protolytic elimination of CH4 from SiClI(CH3)2 + HI to form SiClI2CH3 in the gas phase | ωB97M-V//ωB97X-D3(BJ) | enthalpy change of the reaction at 298 K: -63.6 kJ/mol | Gibbs free energy of the products relative to the reactants at 100 °C and 1 bar: -60.3 kJ/mol | Gibbs free energy of the products relative to the reactants at 200 °C and 1 bar: -58.9 kJ/mol | Gibbs free energy of the products relative to the reactants at 300 °C and 1 bar: -57.3 kJ/mol | Gibbs free energy of the products relative to the reactants at 400 °C and 1 bar: -55.5 kJ/mol
monoclinic zirconia, iron dopant on a zirconium site, charge -1, 5 unpaired electrons | DFT-PBEsol | separation between iron and its 7th closest neighboring oxygen atom: 2.41 angstrom | spring constant along the line from iron to the 7th closest oxygen atom: -1.9 eV/Å²
bare β-Si3N4(0001), etch step NF3(g) → 3 F (each on 1 Si) + N (on 1 N), with the surface's Si-N parted, and Si-N and Si-N formed (NF3 breaking its N-F bond), 1.50 nm² cell | HSE06-D3(BJ)//r2SCAN+rVV10 (remark: the surface is metastable, as it has a lower form) | calculated electronic band gap of the thin slab prior to the step, with surface states included: 3.77 eV | vacuum-referenced highest occupied eigenvalue of the slab prior to the step: -6.76 eV | energy of the lowest unoccupied state of the initial slab, referenced to vacuum: -2.99 eV | calculated thin-slab band gap including surface states with the products adsorbed: 2.88 eV
amorphous GeSe2, reaction Ge-Se + HCl → Ge-Cl + H-Se of one molecule with one Ge-Se bond, at one 2.38 Å bond picked as typical, with the attacked Ge bonded to 4 Se, and the leaving Se to 2 Ge at an angle of 80° to the bond | r2SCAN+rVV10 (remark: a learned potential made the glass) | ZPVE contribution to the reactant-complex energy (w.r.t. the infinitely separated molecule and glass): 0.03 eV | ZPVE contribution to the reaction energy ΔE_r (w.r.t. the gas-phase reactant and guest-free glass): 0.05 eV